First-principles data

Calculations on the (1 1 1) facet of Ba8Ga3 [No. 12] with r2SCAN+rVV10 yield a WF of 2.41 eV.

Calculations on the (1 0 0) facet of LuNiSn [No. 62] (ISPIN = 1) with r2SCAN yield a WF of 2.84 eV.

With rev-vdW-DF2, we obtain for the (0 0 1) facet of TiNb4Mo3Te [No. 129] a WF of 4.06 eV.

Calculations on the (1 1 4) facet of MgPt3 [No. 139] with r2SCAN+rVV10 yield a WF of 4.96 eV.

With r2SCAN, we obtain for the (0 0 1) facet of CaRuSb [No. 129] a WF of 2.04 eV.

Calculations on the (10-10) surface of La3Mg3Ni2Ga [P-62m] (no spin) with PBEsol yield a WF of 2.80 eV.

With r2SCAN, we obtain for the (12-32) facet of Hf2TaW3 [No. 164] a WF of 3.96 eV.

With r2SCAN, we obtain for the (0001) facet of Ti6N7 [No. 164] a WF of 6.83 eV.

Calculations on the (11-22) surface of Ho8Ga15Sb [P-6m2] with r2SCAN yield a WF of 4.09 eV.

Calculations on the (0001) facet of V16Cd8C11 [No. 166] with r2SCAN yield a WF of 4.39 eV.

With r2SCAN, we obtain for the (10-12) facet of LaPd5 [No. 191] a WF of 4.13 eV.

Calculations on the (0 1 0) facet of Hf2N3H2 [No. 12] with r2SCAN+D4 yield a WF of 2.03 eV.

With r2SCAN, we obtain for the (100) surface of Ca4ScSn3 [I4/mcm] a WF of 3.22 eV.

Calculations on the (112) surface of Fe3Co4Ge [P4/mmm] with r2SCAN yield a WF of 4.80 eV.

With r2SCAN, we obtain for the (21-30) surface of La3CSb [P63/mmc] a WF of 2.85 eV.

Calculations on the (001) surface of Y2PdN [Cmcm] with LDA yield a WF of 3.23 eV.

With r2SCAN+rVV10, we obtain for the (01-15) facet of Pb3Te4 [No. 166] a WF of 4.51 eV.

With r2SCAN, we obtain for the (21-31) facet of Zr2Fe3Co [No. 166] a WF of 3.67 eV.

Calculations on the (201) surface of HfTi3N4 [Cmmm] with r2SCAN yield a WF of 2.51 eV.

With r2SCAN, we obtain for the (10-13) facet of RhPt5 [No. 164] a WF of 5.59 eV.

Calculations on the (0 1 1) facet of AcIr2Si2 [No. 14] with r2SCAN yield a WF of 2.91 eV.

Calculations on the (1 0 1) facet of FeNiP [No. 62] with r2SCAN yield a WF of 4.49 eV.

With PBEsol, we obtain for the (001) surface of CaSc2O3F [Cmcm] a WF of 3.26 eV.

Calculations on the (01-12) facet of LuTa3ReOs3 [No. 166] with r2SCAN yield a WF of 4.13 eV.

With r2SCAN, we obtain for the (001) surface of VRu3 [P21/m] a WF of 4.68 eV.

Calculations on the (10-10) facet of Hf8N [No. 164] with r2SCAN yield a WF of 3.63 eV.

With r2SCAN, we obtain for the (1 1 0) facet of RaNi2P4 [No. 71] (ISPIN = 1) a WF of 2.66 eV.

Calculations on the (0001) facet of Ga2Al7 [No. 164] with r2SCAN yield a WF of 4.24 eV.

Calculations on the (20-21) facet of LiMnSe2 [No. 164] with r2SCAN yield a WF of 5.18 eV.

With r2SCAN, we obtain for the (1 1 2) facet of Mo4CrGe3 [No. 140] a WF of 4.25 eV.

Calculations on the (10-10) facet of Al3TaN4 [No. 194] with r2SCAN yield a WF of 3.20 eV.

With r2SCAN, we obtain for the (0001) facet of Zr8C7As2 [No. 164] a WF of 5.83 eV.